DFT results

Ga2SeS, neutral Ga-on-Se antisite in a sheet, 32-atom cell by GGA-PBEsol -> thickness between the outermost atoms 4.864 Å, average nearest-neighbor outward relaxation at the defect site 0.144 Å, maximum host-atom displacement Δr_max 0.229 Å
InSb3Te6, neutral V_Te defect (site 1 of 6) in a sheet, periodic cell with 20 atoms by GGA-PBEsol -> thickness between the outermost atoms 7.450 Å, average nearest-neighbor outward relaxation at the defect site 0.124 Å, maximum host-atom displacement Δr_max 0.256 Å
P (phosphorus), Sb_P defect in a sheet, +0.8% in-plane biaxial strain, 3.12% Sb doping by GGA-PBE -> thickness between the outermost atoms 2.605 Å, average bond length at the dopant site (3 nearest neighbors) 2.570 Å, change in the in-plane area per atom 0.000 %
FePS3 (iron phosphorus trisulfide), neutral V_Fe defect in a sheet, periodic cell with 30 atoms by GGA-PBEsol -> thickness between the outermost atoms 3.031 Å, average nearest-neighbor outward relaxation at the defect site 0.147 Å, maximum host-atom displacement Δr_max 0.188 Å
BiSb3Se2Te4, neutral Sb_Se defect (next to 1 Bi and 5 Sb) in a sheet, periodic cell with 20 atoms by GGA-PBE -> thickness between the outermost atoms 7.345 Å, average nearest-neighbor outward relaxation at the defect site 0.034 Å, maximum host-atom displacement Δr_max 0.121 Å
GeSb2Se4, neutral Se vacancy (site 3 of 4) in a sheet, 28-atom cell by rev-vdW-DF2 -> thickness between the outermost atoms 10.45 Å, average nearest-neighbor outward relaxation at the defect site -0.154 Å, maximum host-atom displacement Δr_max 0.337 Å
Bi3SbS3Te3, neutral V_S defect (next to 4 Bi and 2 Sb) in a sheet, periodic cell with 20 atoms by GGA-PBE -> thickness between the outermost atoms 7.175 Å, average nearest-neighbor outward relaxation at the defect site -0.082 Å, maximum host-atom displacement Δr_max 0.419 Å
HfO2, neutral Hf vacancy in a sheet, 36-atom cell by GGA-PBE -> thickness between the outermost atoms 2.111 Å, average nearest-neighbor outward relaxation at the defect site 0.208 Å, maximum host-atom displacement Δr_max 0.209 Å
SnPbSe2Te, neutral Se_Te defect in a sheet, periodic cell with 35 atoms by GGA-PBE -> thickness between the outermost atoms 7.696 Å, average nearest-neighbor outward relaxation at the defect site -0.073 Å, maximum host-atom displacement Δr_max 0.074 Å
MoS2 (molybdenum disulfide), neutral V_S defect in a sheet, +1.2% in-plane biaxial strain, 36-atom supercell by GGA-PBEsol -> thickness between the outermost atoms 3.150 Å, average nearest-neighbor outward relaxation at the defect site -0.008 Å, maximum host-atom displacement Δr_max 0.071 Å
As2Se3 (arsenic triselenide), neutral V_As defect (6-fold site) in a sheet, periodic cell with 30 atoms by DFT-LDA -> thickness between the outermost atoms 5.502 Å, average nearest-neighbor outward relaxation at the defect site -0.147 Å, maximum host-atom displacement Δr_max 0.864 Å
HfSe2 (hafnium diselenide), P_Se defect in a sheet, -0.8% in-plane biaxial strain, 12.5% P doping by GGA-PBEsol -> thickness between the outermost atoms 3.216 Å, average bond length at the dopant site (3 nearest neighbors) 2.540 Å, change in the in-plane area per atom 0.000 %